Calculated properties

| Crystal | Method | Remark | Result |
|---|---|---|---|
| the gas-phase reaction [Ba(OMe)2]2 → 2 Ba(OMe)2 | a collision-limit estimate on r2SCAN-D4//PBE0-D3(BJ) | not checked against measurements | log10 of the upper limit to the high-pressure-limit rate constant (s⁻¹) at 200 °C -2.4; log10 of the upper limit to the high-pressure-limit rate constant (s⁻¹) at 300 °C 1.4; log10 of the upper limit to the high-pressure-limit rate constant (s⁻¹) at 400 °C 4.0 |
| the gas-phase reaction Ru(CO)4 → Ru(CO)3 + CO | a collision-limit estimate on CCSD(T)//PBE0-D3(BJ) | not checked against measurements | log10 of the upper limit to the high-pressure-limit rate constant (s⁻¹) at 200 °C 0.2 |
| gas-phase reaction Al(SiH3)Cl2 → AlCl2 + SiH3 | a collision-limit estimate on CCSD(T)//PBE0-D3(BJ) | not checked against measurements | log10 of the upper limit to the high-pressure-limit rate constant (s⁻¹) at 200 °C -14.7; log10 of the upper limit to the high-pressure-limit rate constant (s⁻¹) at 300 °C -9.0; log10 of the upper limit to the high-pressure-limit rate constant (s⁻¹) at 400 °C -5.1 |
| the gas-phase reaction TiH(OMe)3 → Ti(OMe)3 + H | a collision-limit estimate on r2SCAN-D4//PBE0-D3(BJ) | not checked against measurements | log10 of the upper limit to the high-pressure-limit rate constant (s⁻¹) at 200 °C -11.5; log10 of the upper limit to the high-pressure-limit rate constant (s⁻¹) at 300 °C -6.4; log10 of the upper limit to the high-pressure-limit rate constant (s⁻¹) at 400 °C -2.9 |
| gas-phase reaction Bi(SiH3)3 → Bi(SiH3)2 + SiH3 | a collision-limit estimate on ωB97M-V//PBE0-D3(BJ) | not checked against measurements | log10 of the upper limit to the high-pressure-limit rate constant (s⁻¹) at 300 °C -1.7; log10 of the upper limit to the high-pressure-limit rate constant (s⁻¹) at 400 °C 1.3 |
| gas-phase reaction ZrCpBr3 → ZrCpBr2 + Br | a collision-limit estimate on CCSD(T)//PBE0-D3(BJ) | not checked against measurements | log10 of the upper limit to the high-pressure-limit rate constant (s⁻¹) at 200 °C -26.3; log10 of the upper limit to the high-pressure-limit rate constant (s⁻¹) at 300 °C -18.8; log10 of the upper limit to the high-pressure-limit rate constant (s⁻¹) at 400 °C -13.5 |
| gas-phase reaction LaCp2(nPr) → LaCp2 + nPr | a collision-limit estimate on PBE0-D3(BJ) | not checked against measurements | log10 of the upper limit to the high-pressure-limit rate constant (s⁻¹) at 200 °C -7.1; log10 of the upper limit to the high-pressure-limit rate constant (s⁻¹) at 300 °C -2.3; log10 of the upper limit to the high-pressure-limit rate constant (s⁻¹) at 400 °C 1.1 |
| gas-phase reaction Ta(SiH3)F4 → TaF4 + SiH3 | a collision-limit estimate on ωB97M(2)//PBE0-D3(BJ) | not checked against measurements | log10 of the upper limit to the high-pressure-limit rate constant (s⁻¹) at 200 °C -7.2; log10 of the upper limit to the high-pressure-limit rate constant (s⁻¹) at 300 °C -2.8; log10 of the upper limit to the high-pressure-limit rate constant (s⁻¹) at 400 °C 0.2 |